DFT results

α-cristobalite SiO₂(101) surface with 4.9 single silanol groups per nm², band of the bend of OH bonded to Si (mixed with the Si-O stretch of OH bonded to Si; motion of the slab's own bonds; the lower in wavenumber of 2 such; one mode per cell) at the reacting site before the step O-SiMe3* + [AlMe2(OiPr)]2 → O-Al2Me3(OiPr)2* + SiMe4 (earlier: SiMe3(NMe2) binds at O-H and loses NMe2 as HNMe2), supercell cross-section 1.6 nm² by r²SCAN+rVV10 (remark: such values missed their lab check in r2SCAN+rVV10) -> wave number (harmonic) 889 1/cm
ZnInGaO₄ (indium gallium zinc oxide) (R3m), P(Ga), ordered host, 1×10²⁰ defects per cm³ in charge state +2, at 300 K, within the RTA, excluding free-carrier scattering by PBEsol (partly with r²SCAN force constants) + T-matrix and Boltzmann transport (remark: the same calculation in r2SCAN missed its lab check on dopants that give free carriers; the defect's scattering is probably a little low; the real, disordered material conducts heat much less well) -> cutoff phonon mean free path for 50% accumulation of κ_lat 200 nm
Mo₃Si (trimolybdenum silicide) (Pm3̄n), Nb(Mo) by r²SCAN -> Bader charge on Nb 0.80 e, magnetic moment on the Nb atom 0 μB, trace of the relaxation volume tensor 2.2 Å3, d_min(Nb-Mo) 2.46 Å, d_min(Nb-Si) 2.75 Å
product complex of the gas-phase ligand exchange Hf(N(CH3)2)4 + SiH(CH3)3 → HfH(N(CH3)2)3 + Si(CH3)3(N(CH3)2), S = 0 by ωB97M-V//ωB97X-D3(BJ) (remark: not checked against measurements) -> enthalpy at 298 K with respect to the infinitely separated reactants -12.9 kJ/mol